[MACE-MPA-0 (machine-learned potential)] TiNiSi2 (P4/mmm): elastic stiffness coefficient c44 = 69.78 GPa
[PBEsol] ordered PbS0.5Se0.5 (C2/m) (remark: doubtful: it includes the strain energy of another functional's geometry): formation energy = -0.61 eV atom⁻¹
[LDA] AlGaMgO4 (R3m), (11-20) surface, 6.3 Å film: computed energy band gap = 2.54 eV
[HSE03] ordered In0.25Al0.75N (Cm), (010) facet, thickness t = 8.0 Å: ionization potential (IP) = 6.02 eV
[PBE] Sr2NbTiO6 (P4/mmm): formation energy = -3.14 eV atom⁻¹
[PBE+D3(BJ)] Ta2S5 (C2/m): cell parameter a = 15.32 Å, length of lattice vector b = 3.391 Å, c = 5.644 Å, density = 6.154 g/cm3, mean nearest-neighbour distance = 2.405 Å, interaxial angle β in the conventional cell = 106.0 °
[SevenNet-l3i5 (machine-learned potential)] WSTe (P-6m2), As at the S position, sublattice concentration 1/8 (remark: doubtful: it includes the strain energy of another functional's geometry): ΔE_sub = 1.32 eV
[r2SCAN] Ru2Al3 (I4/mmm), Hg at the Al position (next to 6 Al and 8 Ru), sublattice concentration 1/15 (remark: doubtful): ΔE_sub = 3.22 eV